Computed values

Q: What does HSE06 hybrid DFT give for platinum incorporated on the iridium sublattice in Y2IrSi (space group C2) (1/7 substitution)?
A: The substitution energy is -0.65 eV.

Q: What does HSE06 hybrid DFT give for phosphorus incorporated on the oxygen sublattice (site 1 of 6) in Zn2BiVO6 (space group P-1) (1/24 substitution)?
A: The substitution energy is 5.75 eV.

Q: What does rVV10 give for lead incorporated on the gallium sublattice in Zr2GaSb3 (space group P-4m2) (1/4 substitution)?
A: The substitution energy is 1.10 eV.

Task: estimate the r2SCAN+SOC result for W substituting for Zr in ZrTa2Si2 (space group P4/mbm) (1 in 6).
Answer: substitution energy 1.63 eV

Task: estimate the r2SCAN meta-GGA result for B substituting for Ga (site 1 of 3) in In3Ga3As2Sb4 (space group Pmm2) (1 in 6).
Answer: substitution energy 1.90 eV

Task: estimate the r2SCAN+rVV10 result for platinum incorporated on the antimony sublattice in SnSb2Te4 (space group R-3m) (1/8 substitution).
Answer: substitution energy 0.55 eV

Task: estimate the BEEF-vdW result for silicon incorporated on the tin sublattice in Rh2In2Sn (space group P4/mbm) (1/6 substitution).
Answer: substitution energy 0.07 eV

Task: estimate the HSE06 hybrid DFT result for selenium incorporated on the tellurium sublattice in La2BiTe (space group R-3m) (1/7 substitution).
Answer: substitution energy -0.51 eV

Q: What does rev-vdW-DF2 give for antimony incorporated on the tungsten sublattice in TaWS2Se2 (space group P3m1) (1/4 substitution)?
A: The substitution energy is 4.01 eV.

Q: What does r2SCAN meta-GGA give for gallium incorporated on the platinum sublattice (site 2 of 3) in Ca2Pt4ZnSi3 (space group P-4m2) (1/16 substitution) (remark: doubtful)?
A: The substitution energy is 1.21 eV.

Task: estimate the DFT (PBEsol) result for aluminum incorporated on the cobalt sublattice in Zr5CoPb3 (space group P6_3/mcm) (1/4 substitution).
Answer: substitution energy -0.43 eV

Q: What does GAM give for fluorine incorporated on the sulfur sublattice in NbS (niobium monosulfide) (space group P3m1) (1/18 substitution) (remark: doubtful: it includes the strain energy of another functional's geometry)?
A: The substitution energy is -0.78 eV.

Task: estimate the PET-OMAD-S (machine-learned potential) result for rhenium incorporated on the indium sublattice in NaCl-type indium arsenide (1/16 substitution).
Answer: substitution energy 1.11 eV

Task: estimate the MACE-MPA-0 (machine-learned potential) result for Ag substituting for Zn in orthorhombic ZnGeN2 (space group Pna21) (1 in 8).
Answer: substitution energy 2.62 eV

Task: estimate the SCAN result for manganese incorporated on the aluminum sublattice in purple plague (AuAl2) (space group Fm-3m) (1/16 substitution) (remark: doubtful: it includes the strain energy of another functional's geometry).
Answer: substitution energy 0.91 eV

Task: estimate the PET-OMAD-S (machine-learned potential) result for chlorine incorporated on the platinum sublattice in pyrite platinum pernitride (1/8 substitution).
Answer: substitution energy 5.04 eV

Q: What does PET-MAD-S 1.6+D3(BJ) (machine-learned potential) give for gallium incorporated on the magnesium sublattice (site 2 of 2) in Mg2SnSiAs4 (space group I-4) (1/10 substitution)?
A: The substitution energy is 0.85 eV.

Task: estimate the r2SCAN meta-GGA result for selenium incorporated on the oxygen sublattice in SrBi2O6 (space group P-31m) (1/18 substitution).
Answer: substitution energy 2.30 eV

Task: estimate the PET-OMAD-S (machine-learned potential) result for chlorine incorporated on the sulfur sublattice in MoCS (space group Cmc2_1) (1/12 substitution).
Answer: substitution energy 2.26 eV

Q: What does r2SCAN meta-GGA give for Au substituting for Ge in Cu2GeS3 (space group Imm2) (1 in 5)?
A: The substitution energy is 1.29 eV.

Q: What does TM give for bismuth incorporated on the sulfur sublattice in orthorhombic AgCNS (1/8 substitution) (remark: doubtful: it includes the strain energy of another functional's geometry)?
A: The substitution energy is 1.98 eV.

Q: What does r2SCAN meta-GGA give for Si substituting for Ge in GdNiAl4Ge2 (space group R-3m) (1 in 8)?
A: The substitution energy is 0.27 eV.

Q: What does r2SCAN+D3(BJ) give for sulfur incorporated on the tellurium sublattice (6-fold site) in Sb8Te3 (space group C2/m) (1/9 substitution)?
A: The substitution energy is -0.09 eV.

Task: estimate the vdW-DF-C09 result for chlorine incorporated on the sulfur sublattice (site 1 of 2) in a sheet of TiS2I2 (1/12 substitution) (remark: doubtful: it includes the strain energy of another functional's geometry).
Answer: substitution energy 0.41 eV